Formula & Space group & Theory & Remark & Heat of formation [eV/atom] \\
\hline
Eu4SSe2Te & Cmmm & DFT-r2SCAN & - & -2.28 \\
HfTiN & P4/nmm, tetragonal & PET-MAD-S 1.6 (machine-learned potential) & - & -1.32 \\
BaSr2WO6 & C2/m, monoclinic & DFT-r2SCAN & - & -2.89 \\
Mo2Si & I4/mcm, tetragonal & PET-MAD-S 1.6 (machine-learned potential) & - & -0.33 \\
Ca4AsSbO & I4mm, tetragonal & DFT (LDA) & - & -1.85 \\
Mo2Ni & I4/mcm & DFT-PBEsol & - & 0.05 \\
Sc4CB & P2/m, monoclinic & DFT (LDA) & doubtful: it includes the strain energy of another functional's geometry & -0.22 \\
Na2PbSe2 & P-3m1, trigonal & DFT (LDA) & doubtful: it includes the strain energy of another functional's geometry & -0.81 \\